{"compound": "TiO2(110) (rutile, fluorinated, terminal F: 5.2 nm⁻², bridging F: 5.2 nm⁻²)", "system": "etch step *TiF2 + *O + HF(g) + HF(g) → *TiF2-F + *O-H + HF(g) (HF splitting its H-F bond over TiF2 and O, with a second HF as the proton's relay), initial bonds (Å) of one Ti at the site: O 1.86, O 1.90, O 1.90, O 2.02, F 1.97, F 1.97, cell area (nm²): 1.15", "method": "rev-vdW-DF2//r2SCAN+rVV10", "remark": "not checked against measurements; sensitive to the slab's thickness; the surface is metastable, as it has a lower form", "reaction barrier with respect to the adsorbed reactant [eV]": 1.16, "TS energy relative to separated reactants [eV]": 0.62, "activation energy of the reverse reaction, measured from the adsorbed products [eV]": 0.30}
{"compound": "α-quartz SiO2(0001) with 9.7 F per nm²", "system": "etch step (*O)2SiF2 + HCl(g) → (*O)SiClF2 + *OH (HCl breaking the Si-O back bond), 1.44 nm² cell", "method": "r2SCAN+rVV10", "remark": "this method missed its lab check on barriers", "reaction barrier measured from the adsorbed initial state [eV]": 1.43, "barrier height relative to the separated reactants [eV]": 1.22, "reverse barrier height [eV]": 0.67, "effective activation energy Ea,eff (greatest rise from any state to any later state) [eV]": 1.43}